DFT results

crystal  space group  system  functional  remark  formation energy relative to that of Co's most stable site (extreme Cu-rich limit, where a native defect costs no energy) [eV]  formation energy relative to that of Co's most stable site (extreme Al-rich limit, where a native defect costs no energy) [eV]  formation energy relative to that of Co's most stable site (chemical potentials midway between their two extremes) [eV]
CuAl  No. 12  Co(Cu) defect, the 4i Cu site whose nearest neighbor is Al at 2.49 Å, cell with β = 125°  RPBE  not checked against measurements  0.05  0.05  0.05